DFT results

[r2SCAN] HfScZn [I4mm, #107]: hyperbolic spectral bandwidth Δ(ħω) = 0.00 eV, average interband ε₂ between 800 and 2500 nm = 36